Calculations on Hf1 O6 Pb2 Zr1 (space group P4/mmm, No. 123) (at 9 gigapascals) with PBE (remark: doubtful) yield a hole mass (harmonic mean over directions) of 0.463 m_e. Calculations on Co1 Cu5 Sn2 (space group Pmm2, No. 25) with MACE-MPA-0 (machine-learned potential) yield a volume of 14.1 Å³/atom. Calculations on Pb2ZrTiO6 (space group P4mm) (-3% biaxial strain in the (001) plane) with PBE yield an energy relative to the unstrained cell of 7.252 meV/atom and a mean in-plane stress, positive in tension of -2.716 GPa. Calculations on Ge1 Mg1 N2 (space group R3m, No. 160) (under biaxial strain of +1% in the (0001) plane) with PET-OMAD-S (machine-learned potential) (remark: without LO-TO splitting) yield a top optical phonon of 804 cm-1.